Task: estimate the r²SCAN+rVV10 result for Ga4GeSb2Te (space group I-42m).
Answer: mean atomic volume 27 Å³ per atom

Q: What does the study of doping limits (r²SCAN+rVV10, against HSE06's band edges) give for AgInTeSe (space group I212121)?
A: The n-type doping limit below the CBM is 0.04 eV, the EF − EV at the p-type doping limit is 0.08 eV and the higher of the two doping limits, each measured into the gap from its band edge is 0.08 eV.

Q: What does r2SCAN meta-GGA give for the (0001) surface of WC-type HfS (space group P-6m2)?
A: The work function is 5.0 eV.

Task: estimate the r2SCAN meta-GGA result for the (100) surface of Fe2Co5Sn (space group Pbam) (remark: perhaps lowered by a distortion).
Answer: surface energy σ 1.4 J/m²

Q: What does r2SCAN meta-GGA give for the (10-1) face of Sc6SiSe5 (space group C2/m)?
A: The work function is 3.1 eV.

Q: What does r2SCAN meta-GGA give for ordered Hf0.5Zr0.5N (space group R-3m)?
A: The bulk modulus is 270 GPa.

Q: What does r2SCAN meta-GGA give for Sc3UN4 (space group Cmmm)?
A: The highest magnetic moment on any atom is 1.21 Bohr magnetons, the magnetization is 0.00 T, the spin polarization ratio at the Fermi energy (absolute value) is 0.00 % and the energy by which FM order is favored over the best competing order is -15 meV per magnetic atom.

Q: What does GW (G0W0 from r²SCAN) give for CdBeTe2 (space group Pna21) (start: r²SCAN)?
A: The calculated energy band gap is 3.1 eV.

Task: estimate the r²SCAN+rVV10, against HSE06's band edges result for Ag on Zn's site in Cd3ZnTe4 (space group I-42m).
Answer: acceptor level above the VBM 0.22 eV and depth of the defect's deepest level from the nearer band edge 0.22 eV

Q: What does r2SCAN meta-GGA give for the (210) face of Ni3RhSi8 (space group Pm-3m) (spin polarisation off)?
A: The surface energy σ is 1.5 J/m².

Task: estimate the HSE06 hybrid DFT result for alpha-hafnium tungstate.
Answer: calculated energy band gap 5.5 eV

Q: What does r2SCAN meta-GGA give for Zr3C2N (space group P-3m1)?
A: The mass density is 6.76 g/cc, the E_hull (compound itself excluded from the hull) is 2 meV/atom, the E_coh is 7.54 eV/atom and the D(EF) is 0.17 per eV per atom.

Task: estimate the r2SCAN meta-GGA result for BaZn2O3 (space group Immm).
Answer: ε_STH − ε_VBM 1.03 eV and self-trapping energy EST of a hole 0.096 eV

Task: estimate the r²SCAN+rVV10 result for Pb3SnO5 (space group P21).
Answer: E_f -1.4 eV/atom

Task: estimate the HSE06 hybrid DFT result for ordered CdSe0.2S0.8 (space group Cmc21).
Answer: calculated energy band gap 2.0 eV

Task: estimate the r2SCAN meta-GGA result for the He interstitial (He_i) in SiO2 (silica) (space group I-42d).
Answer: He–host binding energy for a single guest atom -0.13 eV, ΔV on adding one He atom 9.1 Å^3 and change in total cell magnetisation on addition of one helium atom 0.00 Bohr magnetons

Q: What does band alignment in G0W0 (on r²SCAN's bands) give for the (001) face of CrVO4-type indium phosphate (space group Cmcm)?
A: The E_vac − E_VBM at the G0W0 level is 7.89 eV and the G0W0 electron affinity is 2.17 eV.

Task: estimate the r2SCAN meta-GGA result for the He interstitial (He_i) in La15Ni8O32 (space group Cm).
Answer: He–host binding energy for a single guest atom -0.11 eV, ΔV on adding one He atom 1.6 Å^3 and change in total cell magnetisation on addition of one helium atom 0.00 Bohr magnetons

Q: What does r2SCAN meta-GGA give for the (100) surface of BaSrTi2O6 (space group I4mm)?
A: The surface energy σ is 1.1 J/m².

Task: estimate the r2SCAN meta-GGA result for Tm13In2 (space group P-1).
Answer: bulk modulus 48 GPa

Task: estimate the r2SCAN meta-GGA result for BaCuSn3 (space group Cmmm).
Answer: mass density 6.70 g/cc, E_hull (compound itself excluded from the hull) 33 meV/atom, E_coh 3.53 eV/atom and D(EF) 0.38 per eV per atom

Task: estimate the HSE06 hybrid DFT result for In2TeO6 (indium tellurate) (space group P321).
Answer: calculated energy band gap 3.1 eV

Q: What does r2SCAN meta-GGA give for the (11-21) face of BaAu5 (space group P6/mmm)?
A: The surface energy σ is 0.7 J/m².

Q: What does r²SCAN+U give for a neutral O-site vacancy (V_O) in cobalt blue (CoAl2O4)?
A: The vacancy-induced change in total magnetic moment is 0.00 Bohr magnetons.

Q: What does r2SCAN meta-GGA give for the (310) face of Zr3TaN2 (space group Cmcm)?
A: The work function is 3.7 eV.

Q: What does r²SCAN+D4 give for ZrB (zirconium monoboride) (space group R-3m)?
A: The E_f is -0.8 eV/atom.

Q: What does r²SCAN+rVV10 give for LaPdSb2 (space group P4/nmm)?
A: The elastic shear modulus is 30 GPa and the E-modulus is 80 GPa.

Q: What does the study of adsorption in HSE06 (starting from r²SCAN's structures) give for the (110) face of CsCl-type LaZn (space group Pm-3m)?
A: The HSE06 adsorption energy of COOH is -1.68 eV, the ΔEad(COOH) − ΔEad(HCOO) from hybrid DFT (HSE06) is 1.443 eV and the HSE06 adsorption energy of HCOO is -3.12 eV.

Task: estimate the r2SCAN meta-GGA result for CaNi2Sn (space group Pmma).
Answer: mean atomic volume 18 Å³ per atom

Task: estimate the r2SCAN meta-GGA result for chalcopyrite silver gallium selenide.
Answer: optical dielectric constant calculated with r2SCAN 7.68
As measured, it has an electronic permittivity of 6.8 (298 K).

Q: What does r2SCAN meta-GGA give for L21 Co2FeAl?
A: The mean atomic volume is 11 Å³ per atom.

Q: What does RPA, on RPBE's structures give for the (10-14) face of TiMoC2 (space group R-3m) (sites: 1)?
A: The adsorption energy ΔE_ads of N at the random-phase approximation (RPA) level is 0.05 eV.